First-principles data

When Na2AlGaS4 (space group I-42m) is calculated with r²SCAN, the cell volume per atom is 20.0 Å^3/atom. We ran BEEF-vdW on tetragonal MgNaSb (space group P4/nmm) and found that its computed energy band gap is 1.06 eV. We ran r²SCAN+rVV10 on trigonal Pt2S2Te4Zr (space group P3m1) (under 1.5 GPa) and found that its unit-cell edge length a is 3.829 Å, its lattice parameter c is 16.50 Å, its volumetric mass density is 8.367 g/cm3, its ⟨d_NN⟩ is 2.660 Å, its min. Te–1NN distance is 2.641 Å and its d_max from Te to its first coordination shell is 2.873 Å. We ran rev-vdW-DF2 on orthorhombic Al3Ru6TaZr2 (space group Cmmm) and found that its computed energy band gap is 0.00 eV. When cubic AlN4Sc3 (space group Pm-3m) (-0.75% [001] uniaxial strain) is calculated with PET-OMAD-S (machine-learned potential), the strain energy is 0.719 meV atom⁻¹ and the σ (uniaxial, tension positive) is -2.929 GPa. We ran PBEsol on orthorhombic N3OTi4 (space group Cmmm) and found that its electron-phonon coupling parameter is 0.485 and its electron MFP at 300 K is 5.096 nm. When tetragonal Mo5W3 (space group P4/mmm) (lattice parameters set to Ta5W3 values) is calculated with HSE06, the density of states within about 0.2 eV of the Fermi energy is 0.426 states/eV per atom. We ran HSE06 on cubic Hg3MgS4 (space group P-43m) (remark: without LO-TO splitting) and found that its highest phonon wavenumber at q = 0 (without LO–TO splitting) is 324 1/cm. When rhombohedral yttrium oxide fluoride is calculated with PBEsol, the unit-cell edge length a is 3.774 Å, the lattice parameter c is 18.82 Å, the volumetric mass density is 5.317 g/cm3, the ⟨d_NN⟩ is 2.305 Å and the average nearest-neighbor distance around Y (CN = 8) is 2.334 Å. Experimentally, it has a = 3.826, c = 18.966 Å (β, rhombohedral) and a density of 5.23 g/cm³ (rhombohedral, powder, X-ray density, X-ray diffraction). We ran PBEsol on tetragonal NRuZr (space group P4/nmm) and found that its B_0 is 270 GPa. We ran r²SCAN on hexagonal Pd2Si3 (space group P63/mmc) (-1.2% [0001] uniaxial strain) and found that its density of states within about 0.2 eV of the Fermi energy is 0.253 states/eV per atom, its strain energy is 1.241 meV atom⁻¹ and its σ (uniaxial, tension positive) is -2.353 GPa. When tetragonal AgCuGeSe4Zn (space group I-4) (lattice parameters set to AgCuZnSnSe4 values) is calculated with r²SCAN, the ⟨d_NN⟩ is 2.483 Å and the ⟨d_NN⟩ (Ge site, 4-fold coordination) is 2.442 Å. When Rb2AuCl (space group Cmcm) is calculated with PET-OMAD-S (machine-learned potential), the G_VRH is 7.24 GPa, the E_VRH is 18.60 GPa, the Voigt-Reuss-Hill Poisson ratio ν_VRH is 0.285, the longitudinal acoustic velocity (polycrystalline average) is 2.260 km/s, the speed of sound (shear waves, polycrystal) is 1.239 km/s and the θ_D^el is 125.1 K. We ran r²SCAN on tetragonal GaIn2Zr (space group I4/mmm) and found that its ΔH_f is -0.41 eV per atom. When tetragonal platinum monoboride (space group I4/mmm) is calculated with r²SCAN, the (ρλ)_c is 58.59 10⁻¹⁶ Ω m². When Ba2AgPO6 (space group I4/m) is calculated with r²SCAN+rVV10 (remark: doubtful: it includes the strain energy of another functional's geometry), the ΔH_f is -2.06 eV per atom.